Computed values

Q: What does PET-MAD-S 1.6 (machine-learned potential) give for CdB4Si [Pmmm]?
A: The lowest optical phonon at the zone centre (negative if imaginary) is -193.1 cm⁻¹.

Q: What does optB88-vdW give for orthorhombic GeNbCSn [Pmm2]?
A: The calculated band gap is 0.0 eV.

Task: estimate the PBE+U result for trigonal ZnMgO2 [P3m1] (uniaxial [0001] strain of +2%, laterally clamped).
Answer: calculated band gap 2.3 eV
In experiments on Mg0.5Zn0.5O (alloy), the band gap is 4.5 eV (film, metastable solid solution).

Q: What does RPBE+D3 give for Bi2SbTe3 [P3m1] (+1% biaxial strain in the (0001) plane) (remark: doubtful: the gap is so narrow that the bands may be crossed or inverted)?
A: The calculated band gap is 0.1 eV.